DFT results

Cl/TiN(100) at a coverage of 1.4 atoms/nm² on the initially bare surface, recoil ejection of TiCl from the surface, single trajectory, recoil energy 8.739 eV, whole TiCl group kicked along the outward surface normal, 5 Ti–N bonds to the surface, group's Ti atom 2.35 Å below the topmost atom, 0.71 nm² cell, 0 K by r2SCAN molecular dynamics → peak force opposing TiCl ejection 4.27 eV/Å, outward z-displacement of TiCl at the point of maximum force 1.28 Å, ejection angle from the surface normal as the TiCl clears the surface 10 deg, surface-parallel component of the TiCl translational energy at escape 0.01 eV, rotational and vibrational kinetic energy of TiCl on leaving the surface 0.09 eV, kinetic energy in the slab upon escape of the TiCl species 0.76 eV